Computed values

PET-OMat-S (machine-learned potential) gives Ti4CSb2P in P-3m1 an elastic constant C44 of 100.8 GPa and a Poisson's ratio (Hill average) of 0.280.
MACE-MPA-0 (machine-learned potential) gives CaRuNiO6 in P312 an elastic constant C44 of 34.09 GPa, a Poisson's ratio (Hill average) of 0.246, a longitudinal speed of sound in a polycrystal of 3.989 km/s, a transverse speed of sound in a polycrystal of 2.315 km/s and an elastic Debye temperature of 329.9 K.
PET-OMat-S (machine-learned potential) predicts that rhombohedral PtZrSi2 in R-3m, no. 166 has an elastic constant C44 of 60.05 GPa, a Poisson's ratio (Hill average) of 0.338, a longitudinal speed of sound in a polycrystal of 5.010 km/s, a transverse speed of sound in a polycrystal of 2.481 km/s and an elastic Debye temperature of 324.4 K.
DFT (PBEsol) gives rhombohedral ordered In0.75Ga0.125Al0.125As in R3m, no. 160 an elastic constant C44 of 25.45 GPa, a Poisson's ratio (Hill average) of 0.289, a Vickers hardness (empirical estimate) of 4.336 GPa, a longitudinal speed of sound in a polycrystal of 4.245 km/s, a transverse speed of sound in a polycrystal of 2.314 km/s and an elastic Debye temperature of 256.8 K.
PET-OMat-S (machine-learned potential) gives trigonal InCo2Ge2 in P-3m1, no. 164 an elastic constant C44 of 33.03 GPa, a Poisson's ratio (Hill average) of 0.366, a longitudinal speed of sound in a polycrystal of 4.456 km/s, a transverse speed of sound in a polycrystal of 2.047 km/s and an elastic Debye temperature of 274.8 K.
DFT (PBEsol) gives trigonal ordered HgS0.25Se0.5Te0.25 in P3m1, no. 156 an elastic constant C44 of 11.39 GPa, a Poisson's ratio (Hill average) of 0.375, a longitudinal speed of sound in a polycrystal of 2.911 km/s, a transverse speed of sound in a polycrystal of 1.303 km/s and an elastic Debye temperature of 141.9 K.
PET-OMat-S (machine-learned potential) gives tetragonal Ga2NiSe4 in I-4, no. 82 an elastic constant C44 of 19.06 GPa, a Poisson's ratio (Hill average) of 0.321, a longitudinal speed of sound in a polycrystal of 3.185 km/s, a transverse speed of sound in a polycrystal of 1.634 km/s and an elastic Debye temperature of 188.6 K.
PET-OMat-S (machine-learned potential) predicts that tetragonal CdAgCa2 in P4/mmm, no. 123 has an elastic constant C44 of 23.08 GPa, a Poisson's ratio (Hill average) of 0.280, a longitudinal speed of sound in a polycrystal of 3.474 km/s, a transverse speed of sound in a polycrystal of 1.921 km/s and an elastic Debye temperature of 211.7 K.
DFT (PBEsol) predicts that cubic GaRhHfMg in F-43m, no. 216 has an elastic constant C44 of 70.96 GPa, a Poisson's ratio (Hill average) of 0.354, a longitudinal speed of sound in a polycrystal of 4.436 km/s, a transverse speed of sound in a polycrystal of 2.107 km/s and an elastic Debye temperature of 277.3 K.
PET-MAD-S 1.6+D3(BJ) (machine-learned potential) predicts that tetragonal AlAgSiS4 in I-4, no. 82 has an elastic constant C44 of 32.30 GPa, a Poisson's ratio (Hill average) of 0.283, a longitudinal speed of sound in a polycrystal of 4.726 km/s, a transverse speed of sound in a polycrystal of 2.601 km/s and an elastic Debye temperature of 313.1 K.
SevenNet-l3i5 (machine-learned potential) gives Nb4InC2O in P-6m2 an elastic constant C44 of 52.06 GPa, a Poisson's ratio (Hill average) of 0.350, a longitudinal speed of sound in a polycrystal of 6.032 km/s, a transverse speed of sound in a polycrystal of 2.894 km/s and an elastic Debye temperature of 401.3 K.
PET-OMAD-S+D3(BJ) (machine-learned potential) gives Sn2TiS2Se4 in P3m1 an elastic constant C44 of 16.36 GPa and a Poisson's ratio (Hill average) of 0.266.
SevenNet-l3i5 (machine-learned potential) predicts that tetragonal Co5Rh in P4/mmm, no. 123 has an elastic constant C44 of 144.3 GPa, a Poisson's ratio (Hill average) of 0.352, a longitudinal speed of sound in a polycrystal of 5.806 km/s, a transverse speed of sound in a polycrystal of 2.775 km/s and an elastic Debye temperature of 412.4 K.
MACE-MPA-0 (machine-learned potential) predicts that tetragonal Co2ZrSb2 in I4/mmm, no. 139 (remark: doubtful: it relaxed to a cell whose proportions differ from the given one's by over 8%) has an elastic constant C44 of 35.70 GPa, a Poisson's ratio (Hill average) of 0.378, a longitudinal speed of sound in a polycrystal of 4.635 km/s, a transverse speed of sound in a polycrystal of 2.052 km/s and an elastic Debye temperature of 264.6 K.
SevenNet-l3i5 (machine-learned potential) predicts that hexagonal Al2CoSi in P63/mmc, no. 194 (remark: doubtful: the cell is unstable against strain in DFT) has an elastic constant C44 of 41.16 GPa, a Poisson's ratio (Hill average) of 0.330, a longitudinal speed of sound in a polycrystal of 6.995 km/s, a transverse speed of sound in a polycrystal of 3.527 km/s and an elastic Debye temperature of 496.4 K.
DFT (r2SCAN) predicts that tetragonal barium tungstate has an elastic constant C44 of 28.47 GPa, a Poisson's ratio (Hill average) of 0.319, a longitudinal speed of sound in a polycrystal of 3.947 km/s, a transverse speed of sound in a polycrystal of 2.037 km/s and an elastic Debye temperature of 264.8 K.
MACE-MPA-0 (machine-learned potential) predicts that tetragonal ZnPd2Ta3 in P4mm, no. 99 has an elastic constant C44 of 73.34 GPa, a Poisson's ratio (Hill average) of 0.380, a longitudinal speed of sound in a polycrystal of 4.110 km/s, a transverse speed of sound in a polycrystal of 1.808 km/s and an elastic Debye temperature of 239.6 K.
PET-OMAD-S (machine-learned potential) gives tetragonal AgRuSr2N in P4/mmm, no. 123 an elastic constant C44 of 22.77 GPa, a Poisson's ratio (Hill average) of 0.274, a longitudinal speed of sound in a polycrystal of 4.383 km/s, a transverse speed of sound in a polycrystal of 2.446 km/s and an elastic Debye temperature of 291.3 K.
EAM (force field) predicts that trigonal Mo6Ta2W in P-31m, no. 162 has an elastic constant C44 of 112.5 GPa, a Poisson's ratio (Hill average) of 0.312, a longitudinal speed of sound in a polycrystal of 5.690 km/s, a transverse speed of sound in a polycrystal of 2.973 km/s and an elastic Debye temperature of 392.1 K.
SevenNet-l3i5 (machine-learned potential) gives tetragonal InAgTi2 in P4/mmm, no. 123 an elastic constant C44 of 49.44 GPa, a Poisson's ratio (Hill average) of 0.365, a longitudinal speed of sound in a polycrystal of 4.495 km/s, a transverse speed of sound in a polycrystal of 2.074 km/s and an elastic Debye temperature of 264.0 K.
MACE-MPA-0 (machine-learned potential) predicts that Mg7S5SeTe in R3m has an elastic constant C44 of 41.37 GPa, a Poisson's ratio (Hill average) of 0.246, a longitudinal speed of sound in a polycrystal of 6.034 km/s, a transverse speed of sound in a polycrystal of 3.503 km/s and an elastic Debye temperature of 431.5 K.
EAM (force field) gives PtAl5 in P-3m1 (remark: doubtful: it relaxed to a cell whose proportions differ from the given one's by over 8%) an elastic constant C44 of 33.20 GPa, a Poisson's ratio (Hill average) of 0.328, a longitudinal speed of sound in a polycrystal of 4.967 km/s, a transverse speed of sound in a polycrystal of 2.511 km/s and an elastic Debye temperature of 333.0 K.
MACE-MPA-0 (machine-learned potential) predicts that tetragonal ordered Mg0.2Hg0.8S0.2Te0.8 in I-4m2, no. 119 has an elastic constant C44 of 18.92 GPa, a Poisson's ratio (Hill average) of 0.332, a longitudinal speed of sound in a polycrystal of 2.914 km/s, a transverse speed of sound in a polycrystal of 1.460 km/s and an elastic Debye temperature of 149.8 K.
EAM (force field) predicts that Zr5Co in P4/mmm has an elastic constant C44 of 57.85 GPa, a Poisson's ratio (Hill average) of 0.351, a longitudinal speed of sound in a polycrystal of 4.655 km/s, a transverse speed of sound in a polycrystal of 2.232 km/s and an elastic Debye temperature of 272.0 K.
PET-MAD-S 1.6 (machine-learned potential) predicts that Sr2PdCuAs2 in P-6m2 has an elastic constant C44 of 32.86 GPa, a Poisson's ratio (Hill average) of 0.271, a longitudinal speed of sound in a polycrystal of 4.314 km/s, a transverse speed of sound in a polycrystal of 2.418 km/s and an elastic Debye temperature of 281.5 K.
SevenNet-l3i5 (machine-learned potential) predicts that tetragonal Zn2La3Ge in P4/mmm, no. 123 has an elastic constant C44 of 26.93 GPa, a Poisson's ratio (Hill average) of 0.354, a longitudinal speed of sound in a polycrystal of 3.332 km/s, a transverse speed of sound in a polycrystal of 1.584 km/s and an elastic Debye temperature of 177.8 K.
DFT (PBEsol) gives tetragonal Bi2MgSrNa2 in P-4m2, no. 115 an elastic constant C44 of 4.79 GPa, a Poisson's ratio (Hill average) of 0.317, a longitudinal speed of sound in a polycrystal of 2.576 km/s, a transverse speed of sound in a polycrystal of 1.334 km/s and an elastic Debye temperature of 137.5 K.
PET-OMAD-S (machine-learned potential) gives InAlB2N4 in I-42m an elastic constant C44 of 156.1 GPa, a Poisson's ratio (Hill average) of 0.246, a Vickers hardness (empirical estimate) of 21.41 GPa, a longitudinal speed of sound in a polycrystal of 9.100 km/s, a transverse speed of sound in a polycrystal of 5.284 km/s and an elastic Debye temperature of 840.2 K.
PET-OMAD-S (machine-learned potential) gives rhombohedral CuMg3Ca2 in R-3m, no. 166 an elastic constant C44 of 19.21 GPa, a Poisson's ratio (Hill average) of 0.272, a longitudinal speed of sound in a polycrystal of 4.891 km/s, a transverse speed of sound in a polycrystal of 2.739 km/s and an elastic Debye temperature of 312.9 K.
PET-OMat-S (machine-learned potential) gives hexagonal AgTi4SiN2 in P-6m2, no. 187 an elastic constant C44 of 61.48 GPa, a Poisson's ratio (Hill average) of 0.293, a longitudinal speed of sound in a polycrystal of 6.598 km/s, a transverse speed of sound in a polycrystal of 3.571 km/s and an elastic Debye temperature of 503.5 K.
PET-OMAD-S (machine-learned potential) predicts that tetragonal SnAl2ZnP4 in I-42m, no. 121 has an elastic constant C44 of 51.43 GPa, a Poisson's ratio (Hill average) of 0.281, a longitudinal speed of sound in a polycrystal of 6.053 km/s, a transverse speed of sound in a polycrystal of 3.339 km/s and an elastic Debye temperature of 399.5 K.
PET-MAD-S 1.6 (machine-learned potential) predicts that CaYS2 in P4/mmm has an elastic constant C44 of 24.23 GPa, a Poisson's ratio (Hill average) of 0.278, a longitudinal speed of sound in a polycrystal of 5.905 km/s, a transverse speed of sound in a polycrystal of 3.276 km/s and an elastic Debye temperature of 388.0 K.